DFT results

compound  space group  system  functional  V/N [Å^3/atom]
LiSr2CoN2  P42/mnm  spins alternating (001) planes  PBE  17.9